Computed values

With SevenNet-l3i5 (machine-learned potential), we obtain for the (110) surface of Cs2TaBr2I4 (C2/m) (19.3 Å film) a surface energy of 0.01 J/m2.
Calculations on the (100) face of Zr4RhGa (I422, No. 97) (16.6 Å thick film) with OFR2 yield a density of states within about 0.2 eV of the Fermi level of 0.996 states/eV per atom.
With r²SCAN+D3(BJ), we obtain for a neutral O vacancy (site 4 of 4) in K2TaNbO6 (Cm) (30-atom cell) a calculated widest gap near the Fermi level of 2.228 eV and a calculated gap between filled and empty levels of 0.000 eV. As measured, undoped KTa0.5Nb0.5O3 (alloy) has a band gap of 3.6 eV.
Calculations on a neutral Sb vacancy (next to 1 B) in In4BSb5 (Cm) (30-atom cell) with DFT (LDA) yield a density of states within about 0.4 eV of the Fermi level of 0.207 states/eV per atom.
Calculations on NaScIn2Cl6 (R3, No. 146) with DD-RSH-CAM yield a calculated widest gap near the Fermi level of 5.383 eV and a calculated gap between filled and empty levels of 5.383 eV.
Calculations on the V_Mg× defect in CaMg6Y2 (P-31m, No. 162) (54-atom simulation cell) with DFT-HSE06 yield a density of states within about 0.4 eV of the Fermi level of 0.701 states/eV per atom.
With DFT-r2SCAN, we obtain for a (11-20)-oriented slab of NiF3 (thickness ~10 Å, Cl replacing the outermost F atoms) an ionization energy of 6.51 eV.
Calculations on Ca2Au2Zn (P4/mbm, No. 127) with sX-LDA yield a density of states within about 0.2 eV of the Fermi level of 0.460 states/eV per atom.
Calculations on the La_Sr defect in Ba3SrPt (R-3m, No. 166) (substituted fraction x = 1/7) with HISS yield a density of states within about 0.4 eV of the Fermi level of 0.669 states/eV per atom.
Calculations on the V_Br× defect (site 2 of 3) in Li2TlMnBr6 (P-1, No. 2) (30-atom simulation cell, with respect to the elemental phases) with r²SCAN+rVV10 yield a formation energy of 1.13 eV.
With DFT-r2SCAN, we obtain for a (001)-oriented slab of Ti5O2 (film thickness ~8 Å) a density of states within about 0.2 eV of the Fermi level of 0.788 states/eV per atom.
With rVV10, we obtain for a freestanding sheet of CuC4N2H4Cl2 (C2/m, No. 12) (thickness of 3 layers) an electron affinity of 5.27 eV.
Calculations on MoCo3Si5 (P3m1, No. 156) with HISS yield a calculated band gap of 0.00 eV.
Calculations on the Co_i× defect in CoAl5 (I4/mcm, No. 140) (supercell size: 24 atoms, chemical potential limit: Al-rich) with DFT-r2SCAN yield a formation energy of 0.96 eV.
Calculations on Ta2NbW4 (Cm, No. 8) with HSE12s yield a density of states within about 0.4 eV of the Fermi level of 0.579 states/eV per atom.
With DFT-r2SCAN, we obtain for orthorhombic-II ZrO2 a formation energy of -3.72 eV/atom. As measured, ZrO2 (phase not stated) has a formation enthalpy of -1100.8 kJ/mol (298 K).